First-principles data

Calculations on monoclinic GaAlLi2I8 in C2, No. 5 with PBEsol+D3(BJ) (remark: doubtful: it includes the strain energy of another functional's geometry) yield an energy of mixing from LiGaI4 and LiAlI4 in the I-4 structure of 0.070 meV/atom.

With r2SCAN+D3(BJ), we obtain for hexagonal WSTe in P-6m2, No. 187 a density of 8.900 g/cm³, a mean distance to the nearest neighbour of 2.569 Å, a lattice constant a of 3.333 Å, a lattice constant c of 13.32 Å and a mean distance from the W site to its 6 nearest neighbours of 2.569 Å.

With PET-MAD-S 1.6 (machine-learned potential), we obtain for ZrIrIn5 in P4/mmm a lowest optical phonon at the zone centre (negative if imaginary) of 76.40 cm⁻¹.

With LDA, we obtain for tetragonal cobalt diantimonide in I4/mcm, No. 140 a density of states within about 0.2 eV of the Fermi level of 0.854 states/eV per atom.

Calculations on rhombohedral dihafnium nitride in R-3m, No. 166 with WC yield a density of states within about 0.2 eV of the Fermi level of 0.724 states/eV per atom and a mean Fermi velocity of 3.829 10⁵ m/s.

With PBEsol, we obtain for orthorhombic Pd5Ti in Cmmm, No. 65 a formation energy of -0.5 eV per atom.

Calculations on cubic AlLiCs2Cl6 in Fm-3m, No. 225 (+2.25% equibiaxial strain in (111)) with r2SCAN yield a lowest optical phonon at the zone centre (negative if imaginary) of -52.66 cm⁻¹.

With r2SCAN+D3(BJ), we obtain for monoclinic BiSb3SSeTe4 in Cm, No. 8 a hole mass (harmonic mean over directions) of 0.272 m_e, a highest zone-centre vibration of the computed cell of 209.8 cm⁻¹ and an energy of mixing from Sb4SSeTe4 and Bi4SSeTe4 in the Cm structure of 7.686 meV/atom.

With PBEsol, we obtain for orthorhombic HfY2N in Immm, No. 71 a formation energy of -0.9 eV per atom.

Calculations on tetragonal GaIn3Sc4Sr4 in I4mm, No. 107 with PBEsol yield a lowest optical phonon at the zone centre (negative if imaginary) of 58.15 cm⁻¹.

With PET-MAD-S 1.6 (machine-learned potential), we obtain for RaCaSe2 in R-3m an elastic constant C44 of 34.30 GPa, a Poisson's ratio (Hill average) of 0.236, a longitudinal speed of sound in a polycrystal of 3.751 km/s, a transverse speed of sound in a polycrystal of 2.206 km/s and an elastic Debye temperature of 227.3 K.

With PET-OMAD-S (machine-learned potential), we obtain for tetragonal silver zinc tin sulfide in I-4, No. 82 (P = 2 GPa) a lowest optical phonon at the zone centre (negative if imaginary) of 26.69 cm⁻¹.

With r2SCAN, we obtain for orthorhombic VZr2B4 in Immm, No. 71 (+1.2% equibiaxial strain in (001)) a lattice constant a of 3.160 Å, a lattice constant b of 3.393 Å, a lattice constant c of 14.62 Å, a density of 5.861 g/cm³, a mean distance to the nearest neighbour of 2.045 Å and a shortest distance from B to its first shell of neighbours of 1.721 Å.

Calculations on tetragonal NiZrHf2 in P4/mmm, No. 123 with PBEsol yield a density of states within about 0.2 eV of the Fermi level of 0.799 states/eV per atom, a mean Fermi velocity of 3.387 10⁵ m/s, a shear modulus (Hill average) of 55.40 GPa, a Young's modulus (Hill average) of 145.2 GPa, an elastic constant C11 of 219.8 GPa and an elastic constant C12 of 74.38 GPa.

With LDA, we obtain for In2AsAlSb4 in Pm a calculated band gap of 0.0 eV.

With r2SCAN, we obtain for tetragonal ZnCdMg2Te4 in I-42m, No. 121 (remark: without LO-TO splitting) a highest zone-center phonon frequency of 263 cm⁻¹.

Calculations on cubic MgBa3O in Pm-3m, No. 221 (-2% equibiaxial strain in (001)) with optB88-vdW yield a density of states within about 0.2 eV of the Fermi level of 0.944 states/eV per atom, an energy relative to the unstrained cell of 2.687 meV/atom and a mean in-plane stress, positive in tension of -0.673 GPa.

With HISS, we obtain for tetragonal VTi2Si2 in P4/mbm, No. 127 (uniaxial strain ε = -0.5% along [110]) a volume of 14 Å³ per atom.

With r2SCAN, we obtain for L12 Pt3Fe in Pm-3m, No. 221 (+1.6% (001) biaxial strain, out-of-plane dimension fixed) (remark: not the ground state) a calculated band gap of 0.0 eV.

With r2SCAN, we obtain for tetragonal In3BN2P2 in P-4m2, No. 115 (+0.75% equibiaxial strain in (001)) a lowest optical phonon at the zone centre (negative if imaginary) of 74.11 cm⁻¹.

Calculations on orthorhombic AgNiC4N4 in Cmcm, No. 63 with r2SCAN+D3(BJ) (remark: doubtful) yield a hole mass (harmonic mean over directions) of 2.861 m_e.

Calculations on Hf3ZrZn2In2 in I4mm with PBEsol yield a formation energy of -0.2 eV per atom.

Calculations on orthorhombic AgKCsAs in Ama2, No. 40 with r2SCAN yield a mean electron effective mass of 0.29 electron masses.

With N12, we obtain for tetragonal SnMnIn2S4 in I-42m, No. 121 a net magnetic moment of 0.0 μB per atom.

Calculations on hexagonal SnCuNi2 in P6_3/mmc, No. 194 with LDA yield a formation energy of 0.0 eV per atom.

Calculations on MgCd2HgSeTe3 in Cm with r2SCAN yield a mean electron effective mass of 0.09 electron masses.

With r2SCAN, we obtain for monoclinic ZrHfY4N6 in C2/m, No. 12 a density of states within about 0.4 eV of the Fermi level of 0.186 states/eV per atom.

Calculations on Be4ZrTi in Immm with HSE06 yield a density of states within about 0.2 eV of the Fermi level of 0.372 states/eV per atom.

With HSE06, we obtain for tetragonal Ag2Zr in I4/mmm, No. 139 a volume of 19 Å³ per atom.

Calculations on tetragonal RuIr2MnV2 in I4mm, No. 107 with HSE06 (remark: doubtful: the cell and its end members may not have kept one structure) yield an energy of mixing from V2MnRu3 and V2MnIr3 in the P4/mmm structure of -33.39 meV/atom.

Calculations on orthorhombic CuLa2C in Immm, No. 71 with MACE-MPA-0 (machine-learned potential) yield a bulk modulus of 44 GPa.

Calculations on rhombohedral Ag3Ni2 in R-3m, No. 166 with PBEsol yield a lowest optical phonon at the zone centre (negative if imaginary) of 55.12 cm⁻¹.